Simulation summary

Crystal  Space group  System  Functional  Remark  ²⁷Al isotropic hyperfine coupling constant [MHz]  b(²⁷Al) = (A$_{∥}$ − A$_{iso}$)/2 [MHz]
wurtzite AlN  P63mc  Ga on Al's site next to a vacancy of N, charge -2, spin 1/2, about Cs symmetry, nucleus: Al with 4 N at 1.88 to 1.91 Å, 3.32 Å from the atom with the most spin, mean of 2 alike  r²SCAN on HSE06 geometries  the isotropic part lacks core polarization  15.7  1.05
alpha-Al2O3  R-3c  Ga on Al's site next to Zr on Al's site, charge 0, spin 1/2, about C1 symmetry, nucleus: Al with 6 O at 1.84 to 2.01 Å, 3.5 Å from the atom with the most spin  DD-PBE0 on HSE06 geometries  this charge is never the stable one; the isotropic part lacks core polarization  23.0  1.36